DFT results

- 3R-silver indium oxide: MACE-MPA-0 (machine-learned potential) compression modulus 96 GPa
- monoclinic ZnSnO$_{3}$ (zinc metastannate) (space group No. 12): PBE formation energy -1.51 eV atom⁻¹
- rhombohedral PbCdSeTe (11-20) surface (space group No. 160), film 8.5 angstroms in thickness: r2SCAN mean nearest-neighbour distance 2.735 Å, film thickness (nucleus to nucleus) 7.675 Å, minimum nearest-neighbour distance 2.637 Å
- orthorhombic CoPd$_{2}$Ni (110) surface (space group No. 47), film 6.4 angstroms in thickness: LDA (remark: doubtful: the cells may differ in a second way, such as a distortion that only some of them made, so their differences needn't come from the stated change) largest local magnetic moment (spin contribution) 1.918 μ_B
- triclinic Cu$_{5}$As$_{2}$O$_{10}$ (space group No. 2): r2SCAN (remark: doubtful) cell length a 5.129 Å, unit-cell parameter b 6.255 Å, lattice parameter c 6.288 Å, theoretical density 5.315 g cm⁻³, mean nearest-neighbour distance 1.774 Å, As–neighbour distance averaged over the 4 closest atoms 1.698 Å
- monoclinic ordered Hf$_{0.5}$Zr$_{0.5}$S$_{2}$ (space group No. 10), As$_{S}$ defect (next to 1 Hf and 2 Zr), at +2% equibiaxial strain parallel to the (100) plane ({0001} in the hexagonal setting), 1 of every 16 replaced: PBE+D3(BJ) calculated maximum bandgap in the neighbourhood of the Fermi energy 0.433 eV, calculated highest occupied to lowest unoccupied eigenvalue gap 0.000 eV
- SrPbGe2O6 (space group P4/mmm), neutral O interstitial, 30-atom cell: PBEsol max. displacement of host atoms 0.701 Å
- trigonal HfSn$_{2}$S$_{4}$Se$_{2}$ (space group No. 156): HSE06 calculated maximum bandgap in the neighbourhood of the Fermi energy 1.302 eV, calculated highest occupied to lowest unoccupied eigenvalue gap 1.302 eV
- beta-platinum diiodide (110) surface, film 10.3 angstroms in thickness: optB88-vdW EA 5.08 eV
- rhombohedral Hf$_{3}$S$_{5}$Te (space group No. 146), two-dimensional structure, 1 ML: PBE+D3(BJ) effective mass of electrons 0.40 m₀
- trigonal SrCa$_{2}$F$_{6}$ (10-10) surface (space group No. 164), film 6.8 angstroms in thickness: r2SCAN EA 1.15 eV
- orthorhombic Cu$_{3}$TaSe$_{2}$S$_{2}$ (space group No. 35): r2SCAN volume per atom 21.7 Å³ per atom
- SnSi3 (space group Pmn21), (100) surface, 8.1 Å film, hydrogen-capped: r2SCAN E$_{vac}$ − E$_{VBM}$ 4.83 eV
- Si$_{7}$C, two-dimensional structure: PBEsol mean in-plane stiffness (2D Young's modulus) 84.65 N/m
- cubic Ca$_{3}$Ag (space group No. 221): PW91 (remark: doubtful: the cell and its end members may not have kept one structure) alloy formation energy referenced to the Fm-3m phases of calcium and silver -63.48 meV per atom
- NbMo5 (space group Cmmm), (010) surface, 13.3 Å film: PBE mean density of states in a window of roughly ±0.2 eV centred on E$_{F}$ 0.693 states/eV per atom
- L10 PdPt (space group No. 123): EAM (force field) compression modulus 269 GPa
- B2 IrAl (110) surface (space group No. 221), film 10.5 angstroms in thickness: LDA surface energy 2.18 J m-2
- orthorhombic Rh$_{2}$CdGe$_{3}$ (space group No. 42): PBE mean density of states in a window of roughly ±0.4 eV centred on E$_{F}$ 0.467 states/eV per atom
- monoclinic In$_{2}$GeSiO$_{7}$ (space group No. 8): MACE-MPA-0 (machine-learned potential) compression modulus 129 GPa
- SnSiO4 (space group Pc): PBEsol volume per atom 17.3 Å³ per atom
- Sc3In2N5 (space group C2/m): rSCAN calculated E$_{gap}$ 1.80 eV
- orthorhombic TiMo$_{2}$ (001) surface (space group No. 69), film 19.7 angstroms in thickness: EAM (force field) surface energy 2.29 J m-2
- cubic Co$_{3}$NiSi$_{8}$ (space group No. 221), neutral Si$_{Co}$ defect, 24-atom cell, μ$_{i}$ = μ$_{i}$(pure element): r2SCAN formation energy 3.12 eV